## a 5-atom Al cluster on α-cristobalite SiO2(101) with 4.9 single silanols per nm², unreacted with the surface
r2SCAN+rVV10 results
remark: this method missed its lab check; may include a change of the surface itself; rests on an intact structure that is metastable against reacting with the surface
energy of the heaped or upright form less the flat-lying form: -0.06 eV

## Au_3 on fully CH$_3$-terminated Si(111) (one CH$_3$ on each top Si atom), unreacted with the surface
r2SCAN+rVV10 results
remark: this method missed its lab check; may include a change of the surface itself
energy of the heaped or upright form less the flat-lying form: -0.03 eV

## supported Ag_4 cluster on θ-TaN(0001) terminated by a complete NH layer at the next N positions, unreacted with the surface
RPBE results
remark: the same calculation in r2SCAN+rVV10 missed its lab check; a larger cell may hold a lower, longer shape; an idealized termination
energy of the heaped or upright form less the flat-lying form: -0.06 eV

## Cu_2 cluster on Ge(100)-(2×1) with H on both dimer atoms, one apiece, unreacted with the surface
HSE06+D3(BJ)//r2SCAN+rVV10 results
remark: the same calculation in r2SCAN+rVV10 missed its lab check; rests on an intact structure that is metastable against reacting with the surface
energy of the heaped or upright form less the flat-lying form: 0.47 eV